Simulation summary

lanthanum and niobium co-doped tetragonal-phase ZrO<sub>2</sub> (P42/nmc), at 6.25% and 6.25% of cation sites, respectively, fully relaxed Zr<sub>28</sub>La<sub>2</sub>Nb<sub>2</sub>O<sub>64</sub> supercell, one special quasi-random structure / r²SCAN (remark: the same calculation in r2SCAN+rVV10 missed its lab check) / energy relative to the polar orthorhombic Pca2_1 phase 4.2 meV per formula unit